Computed values

MgHf2Rh [P4mm] (at 6 GPa) was studied in DFT-r2SCAN (remark: without LO-TO splitting), where its maximum zone-center phonon frequency (no LO-TO splitting) equals 309 cm-1.